Computed values

hexagonal Al5C3N (space group P63mc), Si substituting for N (SiN) by r2SCAN with HSE06 band edges (remark: further charges may be stable) -> acceptor ionization energy (0/−1) 0.28 eV, (0/−1) defect level below the bottom of the conduction band 1.35 eV